Computed values

compound  space group  system  theory  remark  result
BiSbTe  Pnma, orthorhombic  holes  r2SCAN+SOC  The undoped crystal's own electrons and holes change the coefficient by 10 μV/K or more up to 10²⁰ per cm³ at 300 K, up to 10²⁰ at 600 K and up to 10²¹ at 900 K, and the second set's often at heavier doping and lower temperature too. Those values, of which some even have their sign reversed, hang on the overlap, and on giving electrons and holes the same relaxation time. r2SCAN can close a real gap. HSE06 gives these bands no gap  absolute Seebeck coefficient S(T = 900 K) at doping level N = 1e+18 cm⁻³ -40 μV/K; absolute Seebeck coefficient S(T = 900 K) at doping level N = 1e+19 cm⁻³ -38 μV/K; absolute Seebeck coefficient S(T = 900 K) at doping level N = 1e+20 cm⁻³ -14 μV/K; absolute Seebeck coefficient S(T = 900 K) at doping level N = 1e+21 cm⁻³ 57 μV/K
B2 YZn  Pm-3m  -  r2SCAN  -  one-dimensional r.m.s. amplitude of vibration of yttrium atoms at 0 K 0.043 Å; one-dimensional r.m.s. amplitude of vibration of zinc atoms at 0 K 0.052 Å